First-principles data

We ran r²SCAN on monoclinic Ba<sub>3</sub>Ga<sub>4</sub>Ge<sub>2</sub> (space group C2/m) ((001) plane strained biaxially by +1.5%, remaining dimensions unchanged) and found that its mean distance to the nearest neighbour is 2.870 Å, its shortest distance from Ba to its first shell of neighbours is 3.560 Å and its longest distance from Ba to its first shell of neighbours is 3.708 Å.